When CsCl-type CaHg (space group Pm-3m) is calculated with DFT (r2SCAN), the volume is 26.5 Å³/atom.
When PbHSeBr (space group C2/m) is calculated with r²SCAN, averaged at 300 K, the mean hole mass is 0.94 mₑ.
When BeGeF4 (space group Pmn21) is calculated with DFT (PBEsol), the least principal strain coefficient in a field along the polar axis is 0.4 pC/N, the largest coupling of a shear thickness vibration is 14.6 %, the largest transverse coefficient e31,f of a clamped film is 0.48 C/m² and the largest harvesting figure e31,f²/ε is 5.4 GPa.
We ran DD-r²SCANH with spin-orbit coupling on thallium barium vanadium oxide (TlBa2VO6) (space group Fm-3m) and found that its calculated band gap is 2.78 eV.
When zirconium technetium hydride (Zr2TcH2) (space group I4/mmm) is calculated with DFT (r2SCAN), the density is 7.35 g/cm³, the energy above competing phases is -4 meV/atom, the cohesive energy is 5.01 eV/atom and the states at Fermi level is 0.36 per eV per atom.
When Ti4ON3 (space group R-3m) is calculated with DFT (r2SCAN), the net magnetic moment is 0.00 μB/atom.
When Na4SnGe2S6 (space group C2) (gap: G0W0) is calculated with the Bethe-Salpeter equation (on r²SCAN's bands), the binding energy of the lowest singlet exciton by the Bethe-Salpeter equation is 0.203 eV and the separation of the lowest singlet from the first that isn't dark is 0.000 meV.
We ran DFT (PBEsol) on Hf5Al3 (space group I4/mcm) and found that its density is 10.44 g/cm³ and its states at Fermi level is 1.21 per eV per atom.
We ran r²SCAN+rVV10 on YP12I3 (space group P-1) and found that its calculated band gap is 0.61 eV.
When BaMgBiH (space group P3m1) is calculated with r²SCAN with independent particles and r²SCAN's gap, where absorption reaches 1 per μm (remark: by direct transitions alone, 0.25 eV above the indirect gap), the photon energy at which absorption reaches 1 per μm is 2.12 eV.
We ran HSE06 with spin-orbit coupling on stannite-type Cu2ZnSiTe4 and found that its excess of the least direct gap over the band gap by HSE06 with spin-orbit coupling is 0.11 eV and its narrowing of HSE06's band gap by spin-orbit coupling is 0.23 eV.
When Rb2Sr(SeO3)2 (space group R-3m) is calculated with DFT (r2SCAN), the density is 4.10 g/cm³, the energy above competing phases is 8 meV/atom and the cohesive energy is 4.09 eV/atom.